r2SCAN predicts that Sr2MgCd3Sb2Bi2 (space group Cm) has a heat of formation of -0.64 eV/atom. r2SCAN+rVV10 gives an ultrathin sheet of Sn2Te3 (space group R-3m) (1 layer thick) (remark: doubtful) a cleavage energy Ecl of 0.33 J/m^2. SCAN0 gives a Pb_Al center (site 1 of 2) in ordered In0.6Al0.4P (space group Cm) (1 of 6 replaced) (remark: doubtful: the k-mesh, or the interpolation on it, may be too coarse) a total spin moment per cell of 1 μ_B and a largest on-site spin moment of 0.119 μ_B. PBEsol gives Au2Sr4N(1 0 0) surface (space group I4/mmm) (d_slab = 12.6 Å) a surface energy of 0.49 J/m^2. r2SCAN gives AlZn2Cu (space group I4/mmm) a DOS within ~0.2 eV of EF of 0.305 states/eV per atom and an average vF of 11.30 10⁵ m/s. LDA gives Ga2PtY2 (space group C2/m) a DOS within ~0.2 eV of EF of 0.664 states/eV per atom. r2SCAN gives ZnAu2Hf (space group Fm-3m) an atomic volume of 17.5 Å^3/atom. rVV10 gives a P_S center (site 1 of 6) in TiZrHfS6 (space group P3m1) (1 of 24 replaced) a substitution energy E_sub of 2.61 eV. r2SCAN gives an Al_Pt center (next to 8 Ag and 4 Pt) in Ag6Pt5 (space group Cm) (1 of 15 replaced) an a of 14.69 Å, a unit-cell parameter b of 2.787 Å, a c of 8.706 Å, an average distance from the impurity site to the 12 nearest atoms of 2.828 Å and a ΔV/V (per-atom volumes) of -0.039 %. r2SCAN predicts that RuTa2N3(10-10) surface (space group P-62m) (d_slab = 17.7 Å) has a work function of 4.76 eV. vdW-DF predicts that AlGa2NAs2(0 1 0) surface (space group Cm) (d_slab = 7.5 Å) has an ionization energy of 5.23 eV. BEEF-vdW predicts that a Fe_Ni center in Al6Cu2AgNi (space group P3m1) (1 of 4 replaced) has a DOS within ~0.4 eV of EF of 0.244 states/eV per atom. SG4 predicts that a Te_Se center in RhFeSe2 (space group P-4m2) (x_Te = 25%) has a DOS within ~0.4 eV of EF of 0.692 states/eV per atom. r2SCAN+rVV10 predicts that Au2NiLa(1 1 0) surface (space group Cmcm) (d_slab = 11.5 Å) has a surface energy of 1.50 J/m^2. PBEsol gives AuNi2Zr2(1 0 0) surface (space group P4/mbm) (d_slab = 10.4 Å) a work function of 3.68 eV. PBEsol gives CrK3H6 (space group Fm-3m) an effective mass of electrons of 0.81 m_e. SCAN+rVV10 predicts that a Ga_Si center in a sheet of InSiTe3 (1 of 6 replaced) has a total spin moment per cell of 1 μ_B and a largest on-site spin moment of 0.053 μ_B. GAM predicts that In3RhCa2(10-10) surface (space group P6_3/mmc) (d_slab = 15.3 Å) has a DOS within ~0.2 eV of EF of 0.620 states/eV per atom. r2SCAN predicts that the (100) surface of Cs2CaCl2I2 (space group I4/mmm) (10.8 Å film) has an ionization energy of 5.65 eV. PBE0 predicts that MnSrCs2Br6 (space group P-3m1) has a computed widest gap in the density of states around EF of 5.237 eV, a computed energy gap between occupied and unoccupied states of 5.237 eV and a largest on-site spin moment of 4.565 μ_B. HSE06 predicts that a Se_Sn× center in a sheet of SnPdSe4 (cell size N_atoms = 36) has an E_vac − E_CBM of 4.95 eV. PBEsol predicts that an As_i× center in ZrFeAs2 (space group P4/nmm) (32-site supercell, all Δμ = 0 relative to the elemental phases) has a formation enthalpy of 4.59 eV. HSEsol predicts that A15 V3Pt (space group Pm-3n) has a DOS within ~0.4 eV of EF of 0.803 states/eV per atom. HSE06 predicts that AlIn4As3Sb2(11-20) surface (space group R3m) (d_slab = 8.7 Å) has an E_vac − E_CBM of 3.71 eV.